DFT results

cubic TiRhIr6 intermetallic (space group Fm-3m, cubic) by r2SCAN → volume 14 Å³ per atom
Sr9In4 (space group I4/m) by r2SCAN → log moment slope with log volume 4.33, hydrostatic bulk modulus 21.7 GPa
orthorhombic La2Nb3O8S2 (space group Pnnm, orthorhombic) by HSE06 → computed band gap 1.5 eV
trigonal sodium lithium niobium telluride (NaLiNb2Te4) (space group P-3m1, trigonal) by r2SCAN → electron mass (in the ab plane) 0.74 m_e, electron mass (along c) 0.44 m_e
monoclinic Ag3CrF6I2 (space group C2/m, monoclinic) by r2SCAN+U → largest spin moment within a sphere 2.15 μB
La2Pd2Cu15 (space group R-3m) by r2SCAN → volume 14 Å³ per atom
triclinic C8H11N3O4Zn (space group P-1, triclinic) by r2SCAN+rVV10 → electron density of states mass 9.2 m_e, effective density of conduction states at 300 K 7e+20 per cm³, distance to the next conduction band 0.11 eV, hole mass 6.3 m_e, hole density of states mass 9.6 m_e, effective density of valence states at 300 K 7.5e+20 per cm³
Zr2Ta3Si4 (space group P21/c) by r2SCAN → interband ε2 (0.5 eV) 67, interband ε2 (0.75 eV) 49, interband ε2 (1 eV) 39, interband ε2 (1.25 eV) 32, interband ε2 (1.5 eV) 26, interband ε2 (2 eV) 19
tetragonal Ba2SSe (space group I4_1/amd, tetragonal) by r2SCAN+rVV10 → bulk over shear modulus 1.74, longitudinal sound speed 4.06 km/s, transverse sound speed 2.32 km/s, mean sound speed 2.57 km/s, Debye temperature 236 K, minimum lattice thermal conductivity 0.46 W/(m K)
monoclinic AmCl4Cs2O2 (space group C2/m, monoclinic) by HSE06 → computed least direct gap 2.25 eV
Sc3SeI4Cl3 (space group P3m1) by r2SCAN + spin-orbit coupling → valence spin splitting 5 meV, valence spin splitting coefficient α 0.06 eV Å, conduction spin splitting 0.00 meV
monoclinic Sr10Ca intermetallic (space group C2/m, monoclinic) by r2SCAN → states at the Fermi level 0.69 per eV per atom
monoclinic AgCN6O2 (space group P2/c, monoclinic) by r2SCAN → formation energy 0.4 eV per atom
hexagonal Ca4Au9Al13 intermetallic (space group P-6m2, hexagonal) by r2SCAN → wavelength (dip in reflectance) 450 nm, reflectance (dip in reflectance) 48 %
orthorhombic BaSr2Ca intermetallic (space group Pmm2, orthorhombic) by r2SCAN → elastic constant (C11) 21.4 GPa, elastic constant (C12) 12.2 GPa, elastic constant (C13) 3.3 GPa, elastic constant (C22) 12.3 GPa, elastic constant (C23) 9.8 GPa, elastic constant (C33) 21.2 GPa
monoclinic nickel iridium selenide (Ni2IrSe6) (space group C2/m, monoclinic) by r2SCAN+rVV10 → electrons per atom (filled shells, Ni 3d) 8.6, band centre from the Fermi level (filled shells, Ni 3d) -2.74 eV, electrons per atom (filled shells, Ir 5d) 7.6, band centre from the Fermi level (filled shells, Ir 5d) -2.87 eV, electrons per atom (filled shells, Se 4p) 4.3, band centre from the Fermi level (filled shells, Se 4p) -3.69 eV
orthorhombic lanthanum bismuth aluminum oxide (LaBiAl2O6) (space group Imm2, orthorhombic) by r2SCAN → distance to the next valence band 0.07 eV
orthorhombic barium magnesium mercury fluoride (BaMgHgF6) (space group Imma, orthorhombic) by r2SCAN → electrons per atom (filled shells, Ba 5p) 6.0, band centre from the valence band top (filled shells, Ba 5p) -9.09 eV, electrons per atom (filled shells, Hg 5d) 9.9, band centre from the valence band top (filled shells, Hg 5d) -3.58 eV, electrons per atom (filled shells, F 2p) 5.8, band centre from the valence band top (filled shells, F 2p) -1.76 eV
rhombohedral RuRh2IrGa4 intermetallic (space group R-3m, rhombohedral) by r2SCAN → field gradient Vzz (Ru) -1.31 ×10²¹ V/m², field gradient's asymmetry (Ru) 0.00, quadrupole coupling size (Ru) 14.6 MHz, highest NQR line (Ru) 4.37 MHz, field gradient Vzz (Rh) -0.01 ×10²¹ V/m²
trigonal strontium calcium cadmium bromide (SrCaCdBr6) (space group P-31c, trigonal) by r2SCAN+rVV10 shifted to the HSE06 gap → refractive index at long wavelengths 1.82, electronic permittivity 3.31, refractive index at 589 nm 1.86, birefringence at long wavelengths 0.013, birefringence at 589 nm 0.014, Abbe number 30
monoclinic nickel cobalt bromide (Ni2CoBr6) (space group C2/m, monoclinic) by r2SCAN+U+rVV10 shifted to the HSE06 gap → onset of direct absorption at 1 per μm 3.73 eV, computed onset above band gap 0.31 eV, onset of direct absorption at 10 per μm 3.92 eV, direct absorption at 589 nm 0.00 per μm, efficiency of an ideal solar cell 0.5 μm thick by direct absorption 0.7 %
orthorhombic magnesium iron germanide (Mg2Fe3Ge4) (space group Fmmm, orthorhombic) by r2SCAN → states at the Fermi level per eV per atom of its element (Fe 3d) 0.69, states at the Fermi level per eV per atom of its element (Ge 4s) 0.083, states at the Fermi level per eV per atom of its element (Ge 4p) 0.29
LaMg2Ni (space group Cmcm) by r2SCAN → interband ε2 (0.5 eV) 61, interband ε2 (0.75 eV) 44, interband ε2 (1 eV) 30, interband ε2 (1.25 eV) 24, interband ε2 (1.5 eV) 26, interband ε2 (2 eV) 25
monoclinic gold arsenide (AuAs4) (space group P2_1/c, monoclinic) by r2SCAN → permittivity at 633 nm (ε1) 9.3, permittivity at 633 nm (ε2) 17